Computed values

formula, space group, system, method, result, measured
Pd5Ag2Au5, P-4m2, -, r²SCAN, density 14.68 g/cm³; energy above competing phases -3 meV/atom; cohesive energy 3.71 eV/atom; states at Fermi level 0.20 per eV per atom, -
Ga₂SbAs, "Pmn2₁, No. 31", -, HSE, computed least direct gap 0.78 eV, "GaAs0.5Sb0.5 (alloy, F-43m): band gap 0.81 eV"
BaAuTiTaO₆, "F4̄3m, No. 216", -, HSE, computed band gap 2.1 eV, -
(010)-oriented PtTiO₄ surface, "Cmmm, No. 65", -, r²SCAN+U, surface energy 1.3 J/m2, -
NaNbO₂F₂, "P2₁, No. 4", -, r²SCANh, magnetic moment 0.0 μB/atom, -
scandium monochloride (ScCl), "R3̄m, No. 166", -, G₀W₀@r²SCAN, lifetime of electrons at 2 eV by G0W0 1.8 fs; inelastic mean free path of electrons at 2 eV by G0W0 0.5 nm; inelastic mean free path of electrons at 5 eV by G0W0 0.3 nm; lifetime of holes at 2 eV by G0W0 1.4 fs; inelastic mean free path of holes at 2 eV by G0W0 0.4 nm, -
Be₃Si₂O₇, "P2₁, No. 4", temperature: 300, r²SCAN, lattice thermal conductivity in its best direction at 300 K by the Boltzmann equation in r2SCAN 52.11 W/(m K); mean lattice thermal conductivity with one isotope of each element at 300 K by the Boltzmann equation in r2SCAN 38.75 W/(m K); share of the heat-carrying phonons' scattering that is by four-phonon collisions at 300 K by the Boltzmann equation in r2SCAN 3.0 %; free path beyond which half of the heat is carried at 300 K by the Boltzmann equation in r2SCAN 164.1 nm; lattice thermal conductivity along a at 300 K by the Boltzmann equation in r2SCAN 34.63 W/(m K); lattice thermal conductivity along b at 300 K by the Boltzmann equation in r2SCAN 52.11 W/(m K), -
pucherite (bismuth vanadate), -, -, r²SCAN+U, magnetic moment 0.0 μB/atom, -